Calculated properties

crystal & space group & case & method & result \\
\hline
PbTlRh3Se2 & #166 & (01-15) face & r²SCAN+rVV10 & specific surface energy 0.98 J m-2 \\
Hf2IrN2 & I4/mmm & (001) surface & r²SCAN & work function Φ 2.15 eV \\
BaPdSi & P213 & (210) surface & r²SCAN & work function Φ 3.13 eV \\
Bi2SnAl4Te & #121 & - & HSE06 & theoretical electronic band gap 1.07 eV \\